DFT results

- Ir4ZnB3 in Pmmm: r²SCAN spin polarization of the current (negative for minority spin) 0.0 %, minimum directional plasma frequency 3.73 eV, maximum plasma frequency over all directions 6.40 eV, resistivity scaling figure of merit ρ_0 × λ 12.4 10⁻¹⁶ Ω m², product of bulk resistivity and mean free path along the most favourable axis 8.8 10⁻¹⁶ Ω m², resistivity scaling figure of merit ρ_0 × λ (worst axis) 28.4 10⁻¹⁶ Ω m²